formula, symmetry, functional, lowest Γ-point phonon frequency excluding acoustic modes (imaginary reported as negative) [cm^-1], mean high-frequency relative permittivity, mean κ_lat (T = 300 K) [W/m-K], lattice thermal conductivity κ⊥ (normal to c) at room temperature [W/m-K], "κL,c(300 K) [W/m-K]", average κL at room temperature (isotopically pure) [W/m-K]
KInO2, P-3m1, DFT-PBEsol, 76.38, 3.892, 10.40, 12.26, 6.686, 10.45